{"compound": "Hf-In compound Hf3In4", "space_group": "P4/mbm, tetragonal", "system": "(110) facet, 14.3 Å thick", "method": "GGA-PBEsol", "specific surface energy [J m⁻²]": 1.17}
{"compound": "CdZn5S3Se3", "space_group": "R3", "method": "HSE", "lattice parameter along the a axis [Å]": 6.894, "lattice parameter c [Å]": 19.60}
{"compound": "scandium oxide (Sc2O)", "system": "slab cut parallel to the (101) plane, ~12 Å thick, outermost Sc replaced by Lu", "method": "HSE", "D(E) averaged from about 0.2 eV below to about 0.2 eV above EF [states/eV per atom]": 0.572}
{"compound": "Ta-Ru-Al compound Ta2RuAl3", "space_group": "P63/mmc, hexagonal", "method": "LDA", "D(E) averaged from about 0.4 eV below to about 0.4 eV above EF [states/eV per atom]": 0.650}